[r²SCAN+D3(BJ)] NbGe₂ [Pnma]: average DOS within approximately ±0.4 eV of the Fermi level = 0.511 states/eV per atom
[r²SCAN] Ga2SbPAs2 [P3m1]: average DOS within approximately ±0.4 eV of the Fermi level = 0.247 states/eV per atom
[r²SCAN] HfZr₃STe₇ [P3m1]: average DOS within approximately ±0.4 eV of the Fermi level = 0.252 states/eV per atom
[PBEsol] Ge₅Si₁₀C [P3m1], +2% biaxial strain in the (0001) plane: average DOS within approximately ±0.4 eV of the Fermi level = 0.089 states/eV per atom, strain energy per atom = 9.720 meV per atom, mean in-plane stress σ_∥ (positive = tensile) = 3.910 GPa
[optB86b-vdW] La5Nb2O12 [C2/m], +2.25% uniaxial strain along [100]: average DOS within approximately ±0.4 eV of the Fermi level = 0.108 states/eV per atom
[MS0] V₂Pt₃S₄Se₆ [P3m1], +1.5% biaxial strain in the (0001) plane (remark: doubtful: the cells may be in different spin or electronic states, so their differences needn't come from the stated change): average DOS within approximately ±0.4 eV of the Fermi level = 0.400 states/eV per atom, electron spin polarization in an energy window around E_F = 66.92 %
[PBEsol] RuNi₂Pt₂Pd [P4mm]: average DOS within approximately ±0.4 eV of the Fermi level = 1.431 states/eV per atom, electron spin polarization in an energy window around E_F = -14.67 %, highest spin moment of any atom = 0.589 Bohr magnetons, ΔE relative to the I-4m2 configuration = 4.200 meV per atom
[r²SCAN] PtNi₄ [I4/mmm], no spin: average DOS within approximately ±0.4 eV of the Fermi level = 1.900 states/eV per atom, energy with respect to the ferromagnetically initialized state = 102.8 meV per Ni atom
[r²SCAN] BaIrAlO₆ [P-31m] (remark: doubtful): average DOS within approximately ±0.4 eV of the Fermi level = 0.710 states/eV per atom, electron spin polarization in an energy window around E_F = -2.63 %, ΔE relative to the P312 configuration = 204.6 meV per atom
[SCAN] YAl₁₂ [Fm-3m]: average DOS within approximately ±0.4 eV of the Fermi level = 0.188 states/eV per atom
[rev-vdW-DF2] NTe [Cmcm], started as P21/c: average DOS within approximately ±0.4 eV of the Fermi level = 0.240 states/eV per atom, G_H = 19.62 GPa, Hill-averaged Young's modulus = 50.41 GPa, energy difference ΔE with respect to the Cmcm phase = 0.47 meV per atom, polycrystalline Poisson's ratio ν (Hill average) = 0.285
[r²SCAN] NiSi₂P₃ [Cm]: average DOS within approximately ±0.4 eV of the Fermi level = 0.288 states/eV per atom
[GAM] CuInSe2 [R-3m]: average DOS within approximately ±0.4 eV of the Fermi level = 0.411 states/eV per atom
[MS-PBEl] Ni₃Ag₅ [Cmmm], no spin (remark: doubtful): average DOS within approximately ±0.4 eV of the Fermi level = 1.238 states/eV per atom
[HSE06] Hf₃Ta₄TiSi₄ [Amm2], +2% biaxial strain in the (001) plane: average DOS within approximately ±0.4 eV of the Fermi level = 0.420 states/eV per atom, strain energy per atom = 15.01 meV per atom, mean in-plane stress σ_∥ (positive = tensile) = 7.003 GPa
[MS-PBEl] CaAuGa [Pnma]: average DOS within approximately ±0.4 eV of the Fermi level = 0.461 states/eV per atom